{"compound": "In3AlO6", "space_group": "Cm", "method": "DFT (PBE)", "hole conductivity effective mass (directional harmonic mean) [m0]": 1.506}
{"compound": "Pb2SeTe", "space_group": "R-3m", "system": "(11-20) surface, 4.5 Å film", "method": "DFT (PBE)", "ionization potential (IP) [eV]": 4.79}
{"compound": "Pb4 Pt1", "space_group": "Ccce, orthorhombic", "method": "DFT (PBEsol)", "lowest optical-branch frequency at the BZ center (negative for an imaginary mode) [cm⁻¹]": 29.89}
{"compound": "Cu3 K1 S2", "space_group": "C2/m, monoclinic", "system": "neutral S-on-Cu antisite defect (S_Cu) (10-fold site), 36-atom cell, μ_i = μ_i(pure element)", "method": "DFT (PBEsol)", "E_form [eV]": 1.17}
{"compound": "beta-RuP4", "space_group": "P-1", "system": "(001) surface, 18.6 Å film", "method": "DFT (PBE)", "ionization potential (IP) [eV]": 5.04}
{"compound": "Cd1 Li4 Mg3", "space_group": "R-3m, rhombohedral", "method": "PET-MAD-S 1.6 (machine-learned potential)", "E_f [eV per atom]": -0.11}
{"compound": "Ge3 Ti5", "space_group": "P6_3/mcm, hexagonal", "system": "neutral native Ge interstitial (Ge_i), 32-atom supercell, Ti-rich conditions", "method": "PET-OMAD-S (machine-learned potential)", "E_form [eV]": 1.41}
{"compound": "orthorhombic PtSi", "space_group": "Pnma", "system": "(010) surface, 3.6 Å film", "method": "DFT (PBE)", "avg. NN distance r_NN [Å]": 2.442, "extent of the slab's atomic coordinates along the surface normal [Å]": 2.622, "shortest interatomic distance [Å]": 2.442}
{"compound": "B2 PtAl", "space_group": "Pm-3m, cubic", "system": "(110) face, slab thickness = 19.7 Å", "method": "DFT (PBE)", "electronic density of states near the Fermi level (within about 0.2 eV) [states/eV per atom]": 0.349}
{"compound": "Co2 Fe1 Pt3", "space_group": "P4/mmm, tetragonal", "method": "EAM (force field)", "K_0 [GPa]": 227}
{"compound": "Cd4 Hg1 S5", "space_group": "R3m, rhombohedral", "system": "(11-20) face, slab thickness = 6.3 Å", "method": "DFT (PBE)", "E_vac − E_CBM [eV]": 4.31}
{"compound": "Al8 Co1 Cu1 Pt1 Rh1", "space_group": "Cmmm, orthorhombic", "method": "DFT (PBE)", "remark": "doubtful: the cell and its end members may not have kept one structure", "enthalpy of mixing ΔH_mix from the Cmmm end members CoRh2CuAl8 and CoPt2CuAl8 [meV atom⁻¹]": 2.976}